DFT results

Task: estimate the r2SCAN+rVV10 result for an anatase TiO2 supercell of 8 formula units with 2 Ti replaced by Sc and 2 Li added interstitially (space group P-1, lowest-energy configuration sampled, fully relaxed at zero pressure, a ≤ b in the parent anatase frame) (remark: not checked against measurements; functionals give different space groups).
Answer: a 3.882 Å, unit-cell dimension b 3.909 Å, c-axis lattice constant 9.493 Å, volume per f.u. 36.01 Å^3 and largest absolute difference between a cell angle and 90° 0.6 °

Task: estimate the DFT (LDA) result for Ca/Zr co-substituted Al0.75Sc0.25N in the layered hexagonal phase, kept flat, with cation-site fractions of 4.17% and 4.17%, respectively (fully relaxed, single Al32Sc12Zr2Ca2N48 SQS) (remark: not checked against measurements).
Answer: lattice constant a 3.424 Å and c-axis lattice parameter 4.258 Å

Task: estimate the r2SCAN+rVV10 result for Y-doped layered hexagonal GaN (8.33% of cation sites, layers held flat) (εxx = εyy = +2% referred to the wurtzite phase's (0001) plane, one SQS realization, Ga44Y4N48) (remark: not checked against measurements).
Answer: lattice constant a 3.296 Å and c-axis lattice parameter 4.881 Å

Task: estimate the r2SCAN+rVV10 result for wurtzite AlN alloyed with Ga and La at 8.33% and 8.33% of the cation sites, respectively (fully relaxed, single Al40Ga4La4N48 SQS) (remark: not checked against measurements).
Answer: lattice constant a 3.180 Å and c-axis lattice parameter 5.102 Å

Q: What does DFT-PBEsol give for polar orthorhombic (Pca21) ZrO2 with Ba on 3.12% of the cation sites and compensating vacancies on 1.56% of the O sites ((111) film at -2% biaxial strain, one quasi-random Zr31BaO63 cell) (remark: not checked against measurements)?
A: The lattice constant a is 5.231 Å, the cell length b is 5.017 Å and the c-axis lattice parameter is 5.060 Å.

Q: What does DFT-r2SCAN give for Au2Bi in Fd-3m?
A: The a is 8.026 Å.
Measurements on it find a = 7.98 Å (maldonite).

Q: What does DFT (LDA) give for La-doped layered hexagonal AlN (8.33% of cation sites, layers held flat) (εxx = εyy = +2% referred to the wurtzite phase's (0001) plane, one SQS realization, Al44La4N48) (remark: not checked against measurements)?
A: The lattice constant a is 3.225 Å and the c-axis lattice parameter is 4.481 Å.

Task: estimate the r2SCAN+rVV10 result for polar orthorhombic (Pca21) Hf0.5Zr0.5O2 with Lu on 12.5% of the cation sites and Nb on 12.5% of the cation sites (stress-free, one quasi-random Hf12Zr12Lu4Nb4O64 cell) (remark: not checked against measurements).
Answer: lattice constant a 5.255 Å, cell length b 5.041 Å and c-axis lattice parameter 5.070 Å

Q: What does DFT-r2SCAN give for LaRh3 in P63/mmc?
A: The a is 5.318 Å and the c-axis lattice parameter is 17.704 Å.
Measurements on it find a = 5.305, c = 17.59 Å (CeNi3 type, low-temperature form, X-ray diffraction).

Task: estimate the DFT-PBEsol result for anatase TiO2:Ga,Ta (1 Ga and 1 Ta at Ti sites, 16-formula-unit cell) (most stable arrangement identified, unstressed, Pmm2 (No. 25), ideal anatase frame with a ≤ b) (remark: not checked against measurements).
Answer: a 3.773 Å, unit-cell dimension b 3.776 Å, c-axis lattice constant 9.628 Å and volume per f.u. 34.29 Å^3

Task: estimate the DFT-PBEsol result for wurtzite AlN with Sr on 8.33% of the cation sites and Hf on 8.33% of the cation sites (stress-free, one quasi-random Al40Sr4Hf4N48 cell) (remark: not checked against measurements).
Answer: lattice constant a 3.222 Å and c-axis lattice parameter 5.089 Å

Q: What does DFT (LDA) give for ZrO2 (polar orthorhombic Pca2₁) doped with Al on 6.25% of the cation sublattice and charge-balanced by vacancies on 1.56% of O sites ((001) film, biaxial strain ε = +2%, one quasi-random cation arrangement in a Zr30Al2O63 cell) (remark: not checked against measurements; the polar phase is strongly distorted)?
A: The lattice constant a is 5.293 Å, the cell length b is 5.100 Å and the c-axis lattice parameter is 4.957 Å.